Computed values

Within harmonic transition-state theory on r²SCAN+rVV10//rev-vdW-DF2, the reaction Mo(NH)Br3* → MoBr3* + NH* on Mo/N-terminated β-Mo2N(001) (remark: the same calculation in rev-vdW-DF2 missed its lab check on barriers; the program warned about an electronic state; a reactant or product has no intact minimum) is found to have a log10(k_f/s⁻¹) at 200 °C of 2.0, a log10(k_f/s⁻¹) at 300 °C of 4.0 and a log10(k_f/s⁻¹) at 400 °C of 5.3. Within PBE0-D3(BJ)/SMD//B3LYP-D4 with 12 explicit outer waters, the aqueous equilibrium [Ru(NO3)2(H2O)4]⁺ + NO3⁻ ⇌ [Ru(NO3)3(H2O)3] + H2O (ligand, in any protonation state: nitrate) (remark: the same calculation in ωB97M-V/SMD missed its lab check; the method's mean absolute error on like measurements is 2.2 log units) is found to have a base-10 logarithm of the binding constant K at 25 °C of 2.6. The reaction O-H* + SiH3(NSi2H6) → O-SiH3* + disilazane (first ligand exchange) on amorphous SiO₂ with 4.1 OH/nm² (1.45 nm² cell) was studied in r²SCAN+rVV10 (remark: one patch of a glass that a learned potential made), where its change in activation energy on including ZPE, with the adsorbed state as the initial state equals -0.06 eV, its ZPE correction to the transition state energy, referenced to the separated reactants equals -0.02 eV, its ZPE correction to the adsorption energy of the unreacted adsorbed state equals 0.04 eV and its zero-point energy correction to the reaction energy from the separated reactants to the separated products equals -0.02 eV. Within DD-r²SCAN, Na on Al's site in wurtzite AlN in P63mc (in its lowest form at each charge) (remark: not checked against measurements) is found to have an Ω_rel at q = 0 of 9.6 Å3, a formation energy sensitivity to equibiaxial tensile strain in the (001) plane for the defect with charge 0, ∂E_form/∂ε of -201 meV/%, a strain derivative of the defect formation energy for uniaxial stress along [100] (tensile strain positive), charge state 0, minimum over defect orientations of -73 meV/% and a rate of change of the formation energy with uniaxial-stress tensile strain along [100], q = 0, highest value over orientations of -71 meV/%. Within DFT-r2SCAN, NiAl (CsCl prototype), Σ3 (112)[11̄0] symmetric tilt GB, H interstitial (one solute atom per 0.80 nm²) (remark: not checked against measurements) is found to have a change in Griffith work of interfacial separation per solute atom (Rice-Wang, negative if embrittling), solute kept at the site where cleavage finds it of -0.80 eV, a W_sep(segregated) − W_sep(clean), as-cleaved solute position of -0.16 J m-2 and an interstitial-solute surface segregation energy, bulk NiAl reference, as-cleaved solute position (negative for favorable segregation) of -1.15 eV. Within PBEsol on r²SCAN geometries, an interstitial Ca in fluorinated silica glass (SiOF) containing 7% F (mean over cells' lowest sites) (remark: not checked against measurements; the glass is a bond-switching model) is found to have an ε(2+/0) − E_v of 3.52 eV. Within LAK on r²SCAN geometries, a Ga atom (with a share of the trapped electrons; neighbours O at 1.89, 1.93, 2.01 and 2.31 Å; nearest metal Zn at 2.73 Å; 1.78 Å from the defect) at an O vacancy (charge 0; the missing O was bonded to 1 In, 1 Ga and 2 Zn; nearest metals In at 1.5 Å, Ga at 1.8 Å, Zn at 1.8 Å, Zn at 2.8 Å and Ga at 3.7 Å) in amorphous indium gallium zinc oxide with an atomic ratio of In:Ga:Zn = 2:1:1 (remark: such values missed their lab check; a learned potential made the glass) is found to have a ⁷¹Ga QCC (C_Q) of 19.3 MHz and a quadrupolar asymmetry parameter η_Q of 0.66. Tricarbonyl(trimethylenemethane)ruthenium adsorbed on a full inhibitor layer of acetic acid (bound by AcOH + OH* → C2H3O2* + H2O; 4.1 per nm²), less one molecule per cell, on amorphous MoO₃ with an OH density of 4.1 nm⁻², as a model of native Mo oxide (1.46 nm² cell, gas at 10 Pa) was studied in transition-state theory on HSE06-D3(BJ)//r²SCAN+rVV10 (remark: not checked against measurements; a structure isn't fully relaxed; one patch of a glass that a learned potential made; the reference layer relaxed to a lower form; with estimated vibrations), where its log10 θ_eq of the intact molecule at 250 °C, neglecting reactions equals -8.9. the gas-phase dissociative electron attachment e⁻ + AsH2(NEt2) → AsH(NEt2)⁻ + H was studied in r²SCAN-D4//ωB97X-D3(BJ) (remark: not checked against measurements), where its 0 K thermochemical threshold energy equals 1.83 eV. The model's 2 Ta atoms bonded to five C in the electrode in a stack of TaC(001)/monoclinic HfO₂(001)/TaC(001) was studied in PBEsol on r²SCAN geometries (remark: atoms' shifts narrowly missed their lab check; one small model of the interface), where its initial-state ⟨ΔE_B⟩ of Ta 4f referenced to the mean line inside the electrode equals -0.18 eV, its min. initial-state Ta 4f BE shift vs. the mean BE inside the electrode equals -0.21 eV and its upper end of the range of initial-state Ta 4f XPS shifts relative to the mean line within the electrode equals -0.16 eV. the GeH₃-SiH₃ + HO₂⁻ reaction in aqueous solution (Ge–Si bond oxidation, SiGe cluster model) (3 further explicit waters, etchant at 1 mol/L, multistep oxidation) was studied in r²SCAN-D4/SMD//B3LYP-D4 (remark: this method missed its lab check; ωB97M-V's barriers for Ge and SiGe are far above those from measured etch rates), where its ΔG‡ at 25 °C (maximum rise in G from the reactants or any prior minimum) equals 30.9 kJ mol⁻¹ and its base-10 logarithm of the per-bond Eyring rate in s⁻¹ at 25 °C and an etchant concentration of 1 mol L⁻¹ equals 7.4. Within r²SCAN on r²SCAN+rVV10 geometries, one Ne atom in a-HfO₂ (at one cell's bottleneck, in a ring of 4 Hf and 4 O atoms, centred 1.37 Å from the nearest atom of the undisturbed glass, closest contact Ne to O 2.12 Å) (remark: not checked against measurements; a learned potential made the glass; bonds of the glass change) is found to have an activation energy for permeation, from the gas phase to the top of the easiest path through the glass of 3.83 eV and an overall diffusion barrier along the optimal minimum-energy path (MEP) through the glass, referenced to the lowest-energy site of 3.00 eV. a single Ni adatom on a free monolayer of MoS2, with one top S in 16 missing (unreacted with the surface) was studied in r²SCAN+rVV10 (remark: this method missed its lab check), where its binding energy relative to the free atom (positive = bound) equals 4.20 eV. An iron dopant on a boron site in cubic BAs in No. 216 (neutral, 1 unpaired electron) was studied in PBEsol (partly with r²SCAN force constants) + T-matrix and Boltzmann transport (remark: the same calculation in r2SCAN missed its lab check; leaves out scattering by the defect's spin or reorientation; rough, as its spin state depends on the k-points), where its lattice heat conductivity for 1 × 10¹⁷ defects per cubic centimetre at 300 K equals 1220 W/(m K), its lattice thermal conductivity at 300 K for a defect concentration of 1 × 10¹⁸ cm⁻³ equals 1000 W/(m K), its lattice thermal conductivity κ_l (300 K, 1e19 defects/cm³) equals 413 W/(m K) and its phononic thermal conductivity at 300 K with 1 × 10²⁰ defects per cubic centimeter equals 82.7 W/(m K). Within ωB97M-V//r²SCAN+rVV10, the reaction N-H* + Mo(MeCp)(CO)2(NO) → N-Mo(CO)2(NO)* + MeCpH (Mo(MeCp)(CO)2(NO) = dicarbonyl(methylcyclopentadienyl)(nitrosyl)molybdenum) at a full inhibitor layer of acetic acid (bound by AcOH + NH2* → C2H3O2* + NH3; 4.3 per nm²) on a-Si₃N₄ slab terminated by NH₂ (4.3 nm⁻²) and NH (4.3 nm⁻²) (1.16 nm² cell) (remark: not checked against measurements; its edge-sharing tetrahedra may be unusually reactive; one patch of a glass that a learned potential made; the slab has a lower form) is found to have an E_TS relative to the separated reactants of 1.97 eV, an activation barrier relative to the adsorbed state of 2.98 eV, a shift of the transition-state energy by the inhibitor, inhibited less uninhibited surface, each at its best site of 1.10 eV, an energy change of reaction from isolated reactants to adsorbed products of 0.31 eV and an energy of the separated products relative to the separated reactants of 1.42 eV. A free-standing 0.5 nm thick (001) film of TiSi in Pnma (8 atomic layers, both faces Si/Ti-terminated and cut 1.13 Å above the next Si/Ti layer) was studied in RPBE on rescaled r²SCAN geometries (remark: not checked against measurements), where its per-atom excess energy E_exc vs. bulk (0 K) equals 0.630 eV/atom and its excess energy per unit nominal surface area at 0 K equals 1.67 J m-2. the substitution step from [Si(OH)₄] + C₆H₆O₃ to [Si(C₆H₅O₃)(OH)₃] + H₂O in water (ligand, in any protonation state: maltolate) was studied in PBE0-D3(BJ)/SMD//B3LYP-D4 with no outer waters (remark: not checked against measurements, and ωB97M-V/SMD's mean absolute error on binding constants is 8.1 log units), where its log_10 K (25 °C) equals -2.3. Within scalar-relativistic Hartree-Fock, the isolated neutral Na–Sc diatomic system (lowest electronic state found, head-on collision, by centre-of-mass energy) (remark: not checked against measurements) is found to have an apsis of the collision at 1 eV of 2.567 angstrom, an apsis of the collision at 3 eV of 2.007 angstrom, an apsis of the collision at 10 eV of 1.528 angstrom, an apsis of the collision at 30 eV of 1.208 angstrom, an apsis of the collision at 100 eV of 0.869 angstrom and an apsis of the collision at 300 eV of 0.610 angstrom. Within B2GP-PLYP-D3(BJ)//ωB97X-D3(BJ), the gas-phase dissociation SiCpMe2 → SiMe2 + Cp (remark: not checked against measurements) is found to have a bond cleavage energy at 0 K of 2.10 eV. Within RPBE//PBE0-D3(BJ), the gas-phase reaction AlHI2 → AlI + HI (remark: the same calculation in ωB97M-V missed its lab check on main-group barriers) is found to have an activation enthalpy ΔH‡ at 298 K, one step of 196.6 kJ mol⁻¹. Within r²SCAN on r²SCAN+rVV10 geometries, a free-standing (101) slab of polar orthorhombic (Pca21) ZrO₂ with 4 cation layers (polar axis c, with 1 × (OH⁻ added on the positive face and H⁺ added on the negative face) per 37 Å² cell) (remark: not checked against measurements; sensitive to the arrangement of H) is found to have a vacuum level of the positively polarized surface relative to the negatively polarized surface of -0.19 eV. the aqueous cleavage of the Si-O bond of Si(OH)3-OH by HF with H3PO4 (3 further explicit waters, etchant at 1 mol/L, its parts already together, associative path) was studied in PBE0-D3(BJ)/SMD//B3LYP-D4 (remark: this method missed its lab check; in ωB97M-V/SMD it lies below a neighboring minimum, so is no barrier from that side), where its ΔG(separated reactants → TS2) at 25 °C (H transfer) equals 23.7 kJ mol⁻¹. a pair of neutral Mn atoms in vacuum (lowest electronic state found, the interaction energy over the bare nuclei's repulsion) was studied in scalar-relativistic r²SCAN (remark: not checked against measurements), where its φ(r = 0.2 Å) equals 0.255, its φ(r = 0.25 Å) equals 0.193, its φ(r = 0.3 Å) equals 0.148, its φ(r = 0.35 Å) equals 0.117, its φ(r = 0.4 Å) equals 0.0943 and its φ(r = 0.45 Å) equals 0.0768. Within r²SCAN+rVV10, Zn-doped rutile TiO₂ with 1 Zn replacing Ti and 1 O vacancy per 12 formula units (lowest arrangement found, stress-free, space group Pm) (remark: not checked against measurements) is found to have a Zn effective coordination number of 5, a maximum displacement d_max of Zn from its ideal site of 0.12 angstrom and a maximum displacement d_max of O from its ideal site of 0.17 angstrom. Within PBE0-D3(BJ), gaseous SnMe(OMe)3 is found to have a μ of 0.27 D, a highest occupied molecular orbital (HOMO) energy of -7.64 eV, a computed HOMO/LUMO gap, ΔE_H-L of 6.84 eV, a zero-point energy (ZPE) of 422.6 kJ mol⁻¹, an absolute entropy at 298 K (standard state) of 488 J/(mol K) and a harmonic ν̃ of the most intense IR band of 1125 cm-1. Within r²SCAN-D4/SMD//B3LYP-D4 with no outer waters, the aqueous conversion of [Fe(C6H4O2)(OH)(H2O)3] (distorted octahedral, sextet, ligand bound by 2 phenolic O) to [Fe(C6H5O2)(OH)2(H2O)2] (octahedral, sextet, ligand bound by 1 phenolic O and 1 phenolic OH, protonated at coordinated phenolic O) (balanced by liquid water; ligand, in any protonation state: catecholate) (remark: not checked against measurements) is found to have a change in standard Gibbs free energy at 25 °C of 25.5 kJ mol⁻¹. Within r²SCAN+rVV10, CO adsorbed on hydroxylated anatase TiO2(001), with 4.7 terminal OH per nm² (coverage 0.78 per nm², intact) (remark: the real surface's reconstruction is left out) is found to have a surface distortion energy of 0.01 eV, a ΔE_def of the adsorbate of 0.00 eV, an interaction energy between the distorted adsorbate and distorted surface of -0.27 eV, an adsorption energy contribution from nonlocal vdW correlation of -0.08 eV, a zero-point vibrational energy difference upon adsorption of 0.03 eV and a largest harmonic wavenumber of the adsorbed species of 2221 cm-1. Within DFT-HSE06, N on O's site in HfSiO4 in I41/amd (charge 0, spin 1/2, about Cs symmetry, nucleus: O with 1 Si at 1.63 Å and 2 Hf at 2.11 to 2.28 Å, 2.82 Å from the atom with the most spin, mean of 2 alike) is found to have a principal component of A(¹⁷O) with the smallest absolute value of -4.19 MHz, an oxygen-17 hyperfine interaction tensor eigenvalue with the middle absolute value of -4.31 MHz, a largest-magnitude principal value of the ¹⁷O hyperfine tensor of -15.5 MHz and a core contribution to the ¹⁷O Fermi contact term of 2.78 MHz. Within DFT-r2SCAN, chlorine interstitial (Cl_i) in amorphous Ga₂O₃ (charge -1, as a chloride ion, with Cl bonded to Ga at 2.30 Å) (remark: a learned potential made the glass) is found to have a highest harmonic vibrational frequency of the defect atoms (host fixed) of 259 cm-1 and an AIM charge q(Cl) of that atom of -0.65 e. Within CCSD(T) with measured sublimation enthalpies, the reaction Ru(C6H6)(tmm)(g) + 10 HCOOH(g) → Ru(s) + 20 CO(g) + 16 H2(g) (tmm: trimethylenemethane) is found to have a ΔH(298 K) of reaction of 12.87 eV. the dissociation of adsorbed CH₃C(N)NC(CH₂)O into adsorbed CH₃C(N)NCCH₂ and O on Cu(111) was studied in harmonic transition-state theory on optB88-vdW//rev-vdW-DF2 (remark: the same calculation in rev-vdW-DF2 missed its lab check on barriers), where its log10(k_f/s⁻¹) at 200 °C equals -0.7, its log10(k_f/s⁻¹) at 300 °C equals 1.8, its log10(k_f/s⁻¹) at 400 °C equals 3.5 and its log10 of the reverse rate coefficient in s⁻¹ per surface site at 300 °C, for unit coverages of the reacting species equals 10.0. The reaction 1/2 F2(g) → F(surface) on TiN(111), with a full layer of O in the places of the next N, after adsorbing 19.4 F per nm² (0.93 nm² cell) was studied in rev-vdW-DF2//r²SCAN+rVV10 (remark: not checked against measurements; a rebuilt layer, which a real surface needn't reach), where its cumulative average reaction energy up to this coverage, starting from zero equals -3.31 eV and its ΔE_r averaged over the coverage interval starting at 12.9 nm⁻² and ending at this coverage equals -3.14 eV.